First-principles data

## Mg,Ta-codoped polar orthorhombic Hf0.5Zr0.5O2 (Pca2₁) with 3.12% Mg and 6.25% Ta on the cation sites, fully relaxed, single Zr15Hf14Ta2MgO64 SQS
HSE06 on r²SCAN+rVV10 geometries results
remark: not checked against measurements
theoretical band gap Eg (counting any defect levels): 5.29 eV

## short-circuited MIM structure (insulator: wurtzite AlN(0001), electrodes: NiAl(110)), 8 cation planes thick, CsCl-type NiAl strained to fit the film, abrupt single-domain model, polarized from bottom to top, with one N moved from the film's outermost layer into the electrode at the top interface, one per 42 Å², neutral cell, planes counted from the interface that the polarization points away from
r²SCAN+rVV10 results
remark: not checked against measurements; the electrode is strained by up to 6.0%
plane-resolved DOS at E = EF in cation plane no. 7: 0.011 per eV per cation
plane-resolved DOS at E = EF in cation plane no. 8: 0.017 per eV per cation

## gaseous Y(NMe2)3, name: tris(dimethylamido)yttrium
ωB97M-V without VV10//ωB97X-D3(BJ) results
remark: not checked against measurements
static isotropic electronic polarizability α_iso: 22.4 Å^3

## zinc blende cadmium(II) telluride, substitutional Ru on the Cd site (Ru_Cd)
DD-RSH-CAM results
remark: spin-orbit coupling matters here, and is left out; less sure for a partly filled d or f shell
(-/0) acceptor level above the valence band: 1.26 eV
(-/0) acceptor level below the conduction band: 0.70 eV

## C-substituted InN (P63mc, In-site dopant fraction 2.78%, dopant density 8.9×10²⁰ cm⁻³), neutral dopant array, unrelaxed cell (undoped r2SCAN lattice), site symmetry m, SOC off
HSE06 on r²SCAN geometries results
remark: not checked against measurements
rigid-band EF − E_CBM of the pure host at equal electron concentration: 1.563 eV
density of states at EF with the host bands unperturbed and EF shifted to give the same electron concentration: 1.5e+21 per eV per cm³

## Ta at the Σ17 (530)[001] symmetric tilt grain boundary in bcc Mo, substituting for Mo, 3.46 solute atoms per nm²
LAK + Landauer transport results
remark: the same calculation in r2SCAN missed its lab check on pure metals' clean boundaries; may not be converged
added area-specific resistance vs. the undoped boundary: 0.089 fΩ m²
resistance-area product: 1.03 fΩ m²
R̄: 54.3 %
G/A (Landauer): 0.5290 ×10¹⁵ S/m²

## gas-phase oxidative addition of CH3CH2I to RhCl3 to form Rh(C2H5)Cl3I
PBE0-D3(BJ)//ωB97X-D3(BJ) results
remark: the same calculation in ωB97M-V missed its lab check on activation energies; a ground state's spin is unsure; backside and radical paths weren't searched
transition-state enthalpy relative to the separated reactants at 298 K for the triplet pathway: 6.7 kJ mol⁻¹

## one Ar atom on free-standing graphene with a four-atom hole (one C and its three neighbours)
transition-state theory on HSE06-D3(BJ) on r²SCAN+rVV10 geometries results
remark: not checked against measurements; assumes that the spin changes freely; rough, by a factor of ten or more; no tunnelling
log10 of the permeation rate per pore in s⁻¹ from the gas at 1 bar and 25 °C: -78.0
log10 of the permeation rate per pore in s⁻¹ from the gas at 1 bar and 400 °C: -31.4

## titanium diboride (P6/mmm, #191), vacancy-mediated Pt diffusion, Ti-site species + V_Ti pair, chemical-potential range cut off by elemental precipitation or spontaneous vacancies, stability against other compounds not imposed
PBEsol on r²SCAN geometries results
remark: the same calculation in r2SCAN missed its lab check; may not be converged with the cell's size; diffusion in real samples may be far faster
diffusion activation energy at the equilibrium vacancy concentration under Ti-rich conditions: 10.36 eV
diffusion activation energy at the equilibrium vacancy concentration under B-rich conditions: 6.97 eV

## gaseous Al(OiPr)3, name: triisopropoxoaluminium
binary-encounter-Bethe (BEB) theory on G0W0 levels//ωB97X-D3(BJ) results
remark: not checked against measurements
rate coefficient for ionization by electron impact (Maxwell–Boltzmann distribution, k_BT_e = 2 eV): 5.5e-16 m³/s
rate coefficient for ionization by electron impact (Maxwell–Boltzmann distribution, k_BT_e = 3 eV): 5.3e-15 m³/s
rate coefficient for ionization by electron impact (Maxwell–Boltzmann distribution, k_BT_e = 5 eV): 3.9e-14 m³/s
rate coefficient for ionization by electron impact (Maxwell–Boltzmann distribution, k_BT_e = 10 eV): 2.2e-13 m³/s

## N dangling bond (backed by two Si) with O in place of the N near the interface of Si3N4 on Si(001), 0.4 Å from interface 1 on the amorphous Si3N4 side
r2SCAN meta-GGA results
remark: one site in one model; shallow levels aren't counted
thermodynamically stable charge state across the entire band gap of Si: 0.00 e

## the reaction AlH2(CH3)* → AlH2* + CH3* on Al/Ru-terminated RuAl(110)
r²SCAN+rVV10//rev-vdW-DF2 results
remark: the same calculation in rev-vdW-DF2 missed its lab check; a bond is so stretched that an adsorbate may be little more than its pieces; the barrier may be far too high, as the path may not begin at the reactant's lowest pose; no saddle, as the path falls straight to the products; the slab's lower magnetic state isn't used
activation energy along the proposed path, from the adsorbed reactant: 1.32 eV

## IrO(CH2CHCHCH2)(a) → Ir(CH2CHCHCH2)(a) + O(a) on the Ir(211) facet
rev-vdW-DF2 results
remark: this method missed its lab check
activation barrier relative to the adsorbed reactant: 0.56 eV

## polar orthorhombic (Pca21) ZrO2 with Sc on 3.12% of the cation sites and H on 1.56% of the anion sites, stress-free, one quasi-random Zr31ScO63H cell, single domain, axis 1 the long one and 3 along the polarization as counted from fluorite
DFT (PBEsol) results
remark: not checked against measurements
elastic constant C11: 363 GPa
elastic constant C22: 370 GPa
elastic constant C33: 362 GPa
elastic constant C23: 125 GPa
elastic constant C13: 111 GPa
elastic constant C12: 144 GPa

## amorphous 1:4:1 indium-gallium-zinc oxide, O atom (bonded to 1 In, 1 Ga and 2 Zn; 2.94 Å from the defect) at an O vacancy holding one H (charge +1; as H on metal; the missing O was bonded to 1 In, 1 Ga and 1 Zn; nearest metals Ga at 1.9 Å, In at 2.1 Å, Zn at 2.2 Å, Ga at 3.5 Å and Zn at 3.6 Å)
r2SCAN meta-GGA results
remark: such values missed their lab check; a learned potential made the glass; the sign means little, as η is near 1
¹⁷O quadrupolar coupling constant C_Q: -1.95 MHz
electric-field-gradient (EFG) asymmetry η: 0.99

## theta-aluminum(III) oxide (C2/m, #12), substitutional N on the O site (N_O), O site type: 3 × Al at mean 1.83 Å, spin polarization 1 μB at q = +2 and 0 μB at q = +1, metastable minimum used for q = +1
r2SCAN meta-GGA results
remark: such values missed their lab check
ħΩ (charge +2, +2/+1 configuration coordinate): 48 meV
relaxation energy in charge state +1, from the equilibrium geometry of charge state +2: 1.75 eV
Huang–Rhys factor in charge state +1, starting from the geometry of charge state +2: 36
ħΩ (charge +1, +2/+1 configuration coordinate): 43 meV
PL band width W(0 K) for electron capture by the +2 state: 0.70 eV

## substitutional Ti on the Si site 3.4 Å beneath the Si/Ti-terminated (210) surface of TiSi, axis convention b < c < a
rev-vdW-DF2 results
remark: this method missed its lab check on pure metals
Ti_Si defect formation energy with chemical potentials from solid Ti and solid Si: 2.67 eV
impurity segregation energy, E(this site) − E(same site type 5.0 Å deep): 0.05 eV

## columbium (Im-3m, #229), substitutional W (Nb site) at the 1/2⟨111⟩ dislocation of edge character, 1/2⟨111⟩(110) slip system, dislocation line along ⟨112⟩, one defect every 8.0 Å along the dislocation
r²SCAN on PBEsol geometries results
remark: this method missed its lab check in other metals; only the best place tried, as it's hardly bound or is repelled
Eb to the dislocation, positive if attractive: -0.07 eV

## OH adsorbate on a GaAs(100)-(2×2) slab ending in As dimers that each hold one H atom, 0.78 intact molecules per nm²
HSE06-D3//r²SCAN+rVV10 results
remark: not checked against measurements; at best metastable, as a reacted form is lower in r2SCAN+rVV10; a bond of the surface opens
Ead (negative values indicate attraction to the surface): -2.07 eV

## layered hexagonal (held flat) ZnO with Si on 4.17% of the cation sites and compensating vacancies on 4.17% of the cation sites, stress-free, one quasi-random Zn44Si2O48 cell
r²SCAN+rVV10 results
volume per cation site: 22.10 Å^3
c/a: 1.305

## gaseous Mo(CH3O)CpCl2
ωB97M-V//ωB97X-D3(BJ) results
ΔE(triplet → singlet): 17.6 kJ mol⁻¹

## Ge-Ge bond cleavage in Ge(OH)2F-GeH3 (a cluster model of germanium) by OH⁻ in aqueous solution, 3 added explicit waters, c(etchant) = 1 mol/L, along the associative path
ωB97M-V/SMD//B3LYP-D4 results
remark: this method missed its lab check
INT3 free energy at 25 °C referenced to infinitely separated reactants (after bond scission, with a new group on the reaction center): 57.2 kJ mol⁻¹
ΔG_TS4 relative to the sum of the isolated reactants (H transfer, T = 25 °C): 58.9 kJ mol⁻¹
relative free energy of the product complex (PC) at 25 °C, with the sum of the isolated reactants set to zero: -37.5 kJ mol⁻¹

## reactant complex of the gas-phase protolysis MoH2(EtCp)2 + CH3OH → MoH(CH3O)(EtCp)2 + H2, spin multiplicity 1
PBE0-D3(BJ)//ωB97X-D3(BJ) results
remark: not checked against measurements
relative enthalpy ΔH at 298 K (isolated reactants taken as zero): -31.2 kJ mol⁻¹

## reactant complex of the gas-phase abstraction Rh(acac)3 + CH3 → Rh(CH3C(O)CHC(CH2)O)(acac)2 + CH4, doublet; acac: acetylacetonate
PBE0-D3(BJ)//ωB97X-D3(BJ) results
remark: not checked against measurements
relative enthalpy ΔH at 298 K (isolated reactants taken as zero): -9.0 kJ mol⁻¹